Simulation summary

β-Si3N4(0001) with 6.0 NH2/nm² and 6.0 NH/nm², band of the antisymmetric N-H stretch of weakly hydrogen-bonded NH2 bonded to Hf and Si (mixed with the N-H stretch of weakly hydrogen-bonded NH bonded to two Si; one mode per cell) at the reacting site after the step N-H* + Hf(NMe2)4 → N-Hf(NMe2)3* + HNMe2, cell covering 1.5 square nanometres by r²SCAN+rVV10 (remark: such values missed their lab check in r2SCAN+rVV10; the product may have lower forms; rough for a hydrogen-bonded group) -> ν_anh (Morse estimate) 3369 cm^-1